formula & space group & system & method & remark & result \\
\hline
LaYW2N6 & Amm2 & - & PBEsol & doubtful & harmonic mean of the directional hole effective masses 1.333 m_e \\
NbTe & P-6m2 & - & HSE06 & - & atomic volume 21.1 Å^3/atom \\
Al4NAs3 & Pmm2 & with the lattice vectors of Ga4NAs3 & PBEsol & - & theoretical band-gap energy 0.00 eV \\
Ga4PAs2Sb & R3m & - & r²SCAN & without LO-TO splitting & highest optical phonon frequency at Γ 360 cm-1 \\
Ge3N4 & I-43d & - & r²SCAN & - & lowest q = 0 optical phonon frequency ν_opt (minus sign if imaginary) 152.9 cm-1; lattice thermal conductivity (κxx + κyy + κzz)/3 at 300 K 80.61 W/m·K; mean phonon thermal conductivity κph at 300 K, excluding phonon-isotope scattering 93.52 W/m·K \\
Sr3Ca2Bi2O2 & P-4m2 & - & HSE06 & - & atomic volume 27.0 Å^3/atom \\
MoNiAl2 & Fm-3m & ε_biax = +2% in the (001) plane & HSE06 & - & lowest q = 0 optical phonon frequency ν_opt (minus sign if imaginary) 179.5 cm-1 \\
Cu2HgCl3I & P1 & - & LDA & doubtful: it includes the strain energy of another functional's geometry & formation energy from the elements -0.58 eV/atom \\
V3W2 & I4/mmm & - & revTPSS & - & density of electronic states g(E) within roughly 0.2 eV on either side of the Fermi level 1.050 states/eV per atom \\
LaHf2Hg3In6 & C2/m & - & MACE-MPA-0 (machine-learned potential) & - & lowest q = 0 optical phonon frequency ν_opt (minus sign if imaginary) 36.84 cm-1 \\
TiMnPt2 & I4/mmm & - & PBEsol+SOC & - & theoretical band-gap energy 0.00 eV \\
Au2CdSiTe4 & I-42m & - & PBEsol & - & lowest q = 0 optical phonon frequency ν_opt (minus sign if imaginary) 17.13 cm-1 \\
HfW2TiSi4 & Pm & - & TM & doubtful: it includes the strain energy of another functional's geometry & formation energy from the elements -0.53 eV/atom \\
CuSc2InN & P4/mmm & - & MACE-MPA-0 (machine-learned potential) & without LO-TO splitting & highest optical phonon frequency at Γ 357 cm-1 \\
AlZr3Ti2 & P4/mmm & - & PBEsol & - & elastic tensor component C33 133.6 GPa; elastic tensor component C44 61.54 GPa; direction-averaged ωp 4.262 eV; bare in-plane plasma frequency ωp,ab 4.706 eV; ωp ∥ c 3.194 eV; product of resistivity and electron mean free path, averaged over directions 9.293 10⁻¹⁶ Ω m² \\
Mg2Ge2P3Sb & C2 & - & PET-OMat-S+D3(BJ) (machine-learned potential) & - & bulk elastic modulus 60 GPa \\